{"formula": "NaAlHf2O6", "sg": "R3, no. 146", "xc": "evGW0@PBEsol", "computed bandgap [eV]": 7.26}
{"formula": "LaIrCo2", "sg": "R-3m, no. 166", "case": "using the LaFeCo2 cell parameters", "xc": "DFT-HSE06", "computed bandgap [eV]": 0.00}
{"formula": "V3Mo3Al2C4", "sg": "P3m1, no. 156", "xc": "DFT-HSE06", "computed bandgap [eV]": 0.00}
{"formula": "ordered chalcopyrite zinc tin phosphide", "case": "+2.4% (100) biaxial strain", "measured": "unstrained ZnSnP2 (I-42d): band gap 1.66 eV (298 K, direct)", "xc": "DFT-HSE06", "computed bandgap [eV]": 1.37}
{"formula": "ZnSnBi2", "sg": "R3m, no. 160", "xc": "DFT-PBEsol", "computed bandgap [eV]": 0.00}
{"formula": "BaBeSi", "sg": "Pnma", "xc": "DFT-HSE06", "computed bandgap [eV]": 0.00}
{"formula": "InGaSSe", "sg": "P3m1, no. 156", "xc": "HSE06+D3(BJ)", "computed bandgap [eV]": 1.40}
{"formula": "RbCdP", "sg": "P-6m2, no. 187", "case": "using the CsCdP cell parameters", "xc": "M11", "computed bandgap [eV]": 4.36}
{"formula": "Li7O2I3", "sg": "I4/mmm, no. 139", "case": "using the Li7O2Br3 cell parameters", "xc": "DD-r2SCANH", "computed bandgap [eV]": 6.33}
{"formula": "GaSb (gallium antimonide)", "measured": "band gap 0.72 eV (sphalerite)", "xc": "MS2", "computed bandgap [eV]": 0.36}
{"formula": "LaScSe2", "sg": "R3m", "case": "on the lattice of YScSe2", "xc": "HISS", "computed bandgap [eV]": 0.00}
{"formula": "SnGe5P6", "sg": "Cm", "xc": "DFT-r2SCAN", "computed bandgap [eV]": 0.00}
{"formula": "Mg2Ge2PSb3", "sg": "C2", "xc": "PBEsol+D3(BJ)", "computed bandgap [eV]": 0.55}
{"formula": "strontium carbide-II", "xc": "sX-LDA", "computed bandgap [eV]": 2.98}
{"formula": "TiTaO4", "sg": "I41md, no. 109", "xc": "N12-SX", "computed bandgap [eV]": 1.82}
{"formula": "KMg2Cd2P3", "sg": "R-3m, no. 166", "case": "using the KMg2Cd2As3 cell parameters", "xc": "r2SCAN+D4+SOC", "computed bandgap [eV]": 0.94}
{"formula": "Na2BaSrAs2", "sg": "P-4m2", "xc": "DFT-r2SCAN", "computed bandgap [eV]": 1.29}
{"formula": "Al2BiSbO8", "sg": "Immm, no. 71", "xc": "vdW-DF-C09", "computed bandgap [eV]": 0.00}
{"formula": "Cu3Ti", "sg": "Fm-3m", "xc": "DFT-r2SCAN", "computed bandgap [eV]": 0.00}
{"formula": "Si2C3", "sg": "C2/m, no. 12", "xc": "evGW0@r2SCAN", "computed bandgap [eV]": 1.56}
{"formula": "ScPtRhIn", "sg": "F-43m", "xc": "DFT-HSE06", "computed bandgap [eV]": 0.00}
{"formula": "GeSb2S2Te2", "sg": "R3m, no. 160", "case": "[11-20], [0001] shear strain component = +3.6%", "xc": "DFT-r2SCAN", "computed bandgap [eV]": 0.00}
{"formula": "D022-Mn3Ga", "sg": "I4/mmm", "case": "+1% uniaxial strain along [001]", "measured": "unstrained Mn3Ga (tetragonal DO22, I4/mmm): band gap 0 eV (a metal, no gap)", "xc": "DFT (LDA)", "computed bandgap [eV]": 0.00}
{"formula": "KCu3Se2", "sg": "P-3m1, no. 164", "case": "using the RbCu3Se2 cell parameters", "xc": "DFT-PBEsol", "computed bandgap [eV]": 1.20}
{"formula": "TiSi3C4", "sg": "Amm2, no. 38", "case": "+1% (001) biaxial strain", "xc": "GLLB-SC", "computed bandgap [eV]": 2.68}
{"formula": "TiWC2", "sg": "R3m, no. 160", "xc": "MGGAC", "computed bandgap [eV]": 0.00}
{"formula": "Hf3VN4", "sg": "Pmm2, no. 25", "xc": "DFT-r2SCAN", "computed bandgap [eV]": 0.00}
{"formula": "SrPt2GeAl", "sg": "I-4m2", "xc": "DFT-r2SCAN", "computed bandgap [eV]": 0.00}
{"formula": "CsSnTeS2", "sg": "P1, no. 1", "xc": "DFT-HSE06", "computed bandgap [eV]": 1.99}
{"formula": "Ga2SSe2", "sg": "Imm2", "xc": "HSE12s", "computed bandgap [eV]": 2.51}
{"formula": "PdNi2AuSn2", "sg": "Cmmm, no. 65", "xc": "DFT-PBEsol", "computed bandgap [eV]": 0.00}
{"formula": "KBrI2", "sg": "P63/mmc, no. 194", "xc": "TASK", "computed bandgap [eV]": 2.27}